{"formula": "MgTiTeO6", "sg": "P-31c", "xc": "HSE06 hybrid DFT", "high-frequency dielectric constant": 3.94, "optical index n": 1.98, "birefringence δ": 0.324, "reflectivity below the band gap": 0.109, "electronic polarizability volume [Å³ per formula unit]": 11.9}
{"formula": "Y3GaO6", "sg": "Cmc21", "xc": "r2SCAN meta-GGA", "thermal pressure slope ∂Pth/∂T along a at 300 K [MPa/K]": 3.6, "compressive thermal stress along b per unit temperature rise in a fixed cell at 300 K [MPa/K]": 3.5, "temperature derivative of thermal pressure in the c direction at 300 K [MPa/K]": 3.6}